Simulation summary

AlMo3(110) surface (Pm-3n), outer planes as cut: Mo2/Mo2/Mo2/Al2 at depths of 0.0/0.9/1.8/2.6 Å; RPBE//rev-vdW-DF2 (remark: not checked against measurements); work function: 3.74 eV